Simulation summary

gas-phase reaction Si(CH3)2(N(CH3)2)2 + Si(CH3)(OSiH3)3 → Si(CH3)3(N(CH3)2) + Si(OSiH3)3(N(CH3)2), second reactant: a molecular model of a methyl; surface modeled: a low-k organosilicate by r²SCAN-D4//ωB97X-D3(BJ) (remark: not checked against measurements) -> ΔH‡ (298 K, singlet path, vs. separated reactants) 228.3 kJ mol⁻¹
gas-phase reaction SiF2I2 → SiF2 + I2 by CCSD(T)//PBE0-D3(BJ) (remark: the same calculation in ωB97M-V missed its lab check on main-group barriers) -> activation enthalpy at 298 K (one step) 341.5 kJ mol⁻¹
gas-phase reaction Al(N(CH3)2)(CH3)2 → AlH(CH3)2 + CH3NCH2 by CCSD(T)//PBE0-D3(BJ) (remark: the same calculation in ωB97M-V missed its lab check on main-group barriers; the saddle lies below the separated products) -> activation enthalpy at 298 K (one step) 165.2 kJ mol⁻¹
the gas-phase ligand exchange SiH3N(CH3)2 + SiCl4 → SiH2ClN(CH3)2 + SiHCl3 by PW6B95-D3(BJ)//ωB97X-D3(BJ) (remark: not checked against measurements) -> ΔH‡ (298 K, singlet path, vs. separated reactants) 126.8 kJ mol⁻¹